DFT results

Task: estimate the hybrid DFT (HSE06) result for Ti2Pd3 in Cmcm.
Answer: theoretical band gap 0.0 eV

Task: estimate the HSE06+D3(BJ) result for In3Se2S in P3m1.
Answer: theoretical band gap 1.3 eV

Q: What does DFT (r2SCAN) give for ordered Cs0.5Na0.5IO3 in Pm?
A: The onset of strong absorption (10 per μm) is 3.951 eV, the reflectance at 589 nm is 10.37 %, the refractive index at 589 nm is 1.950, the extinction coefficient at 589 nm is 0.000, the refractive index at 193 nm is 1.878 and the extinction coefficient at 193 nm is 0.734.

Q: What does SevenNet-0 (machine-learned potential) give for GdY3Lu4O12 in Pm (remark: without LO-TO splitting)?
A: The highest zone-center phonon frequency is 640 cm-1.

Task: estimate the DFT (r2SCAN) result for W2Ru4IrPt in C2 (Amm2 order).
Answer: lattice constant a 5.510 Å, lattice constant b 9.444 Å, lattice constant c 4.377 Å, density 16.90 g/cm³ and mean distance to the nearest neighbour 2.678 Å

Task: estimate the CHGNet 0.3.0+D3(BJ) (machine-learned potential) result for C20H8Cl4N2 in P21/c (remark: without LO-TO splitting).
Answer: highest zone-center phonon frequency 3144 cm-1

Task: estimate the DFT (r2SCAN) result for TaMn2AlB4 in Pmmm.
Answer: net magnetic moment 0.6 μB/atom

Task: estimate the DFT (r2SCAN) result for WGeO4 in P4/mmm (at 6 GPa).
Answer: volume 9 Å³/atom

Q: What does DFT-LDA give for Pb3S2Te in P-3m1 (P3m1 order with 33% unlike pairs) (remark: doubtful: it includes the strain energy of another functional's geometry)?
A: The energy relative to the P-3m1 order with 33% unlike pairs is -0.011 meV/atom.

When YV2Fe10 (ThMn12 type, I4/mmm) is measured, the saturation moment per atom is 1.242 μB (4.2 K).
Q: What does DFT (PBE) give for YV2Fe10 in Immm?
A: The net magnetic moment is 1.3 μB/atom.

Q: What does OFR2 give for MgScIr4 in F-43m (+0.5% uniaxial strain along [111])?
A: The density of states within about 0.2 eV of the Fermi level is 0.874 states/eV per atom.

Task: estimate the GFN1-xTB (tight binding) result for In2Al2NAs3 in Pmm2 (-1% uniaxial strain along [001]) (remark: doubtful: it relaxed to a cell whose proportions differ from the given one's by over 8%).
Answer: energy relative to the unstrained cell 0.094 meV/atom and uniaxial stress, positive in tension -0.076 GPa

Q: What does MACE-MPA-0 (machine-learned potential) give for Ba4SbO6 in R-3c?
A: The formation energy is -2.4 eV/atom.

Task: estimate the rev-vdW-DF2 result for CaIn2Sb in P4/mmm (remark: doubtful).
Answer: mean Fermi velocity 7.376 10⁵ m/s

Task: estimate the r²SCAN+rVV10 result for CdHg3S3Se in R3m.
Answer: density of states within about 0.2 eV of the Fermi level 0.412 states/eV per atom

Task: estimate the DFT (r2SCAN) result for Y3Ni3Cd2N2 in R-3m.
Answer: density of states within about 0.4 eV of the Fermi level 0.459 states/eV per atom